First-principles data

C (carbon) (#227), Be–vacancy pair (Be(C)–v(C)), charge -3, spin 1/2, about Cs symmetry, nucleus: C with 4 C at 1.52 to 1.56 Å, 1.52 Å from the atom with the most spin, mean of 2 alike / r2SCAN on HSE06 geometries (remark: in a test radical the isotropic part was over 25% off the all-electron value) / isotropic ¹³C hyperfine coupling a: -13.6 MHz / axial ¹³C hyperfine coupling b (A∥ = a + 2b): 0.64 MHz
3C-SiC (F-43m), W on Si's site, 3C polytype, charge +1, spin 1/2, about D2d symmetry, nucleus: C with 4 Si at 1.87 to 1.89 Å, 4.77 Å from the atom with the most spin, mean of 8 alike / DD-PBE0 on HSE06 geometries / isotropic ¹³C hyperfine coupling a: 3.87 MHz / axial ¹³C hyperfine coupling b (A∥ = a + 2b): 0.42 MHz / net spin on the atom (in its Voronoi cell): 0.004 electrons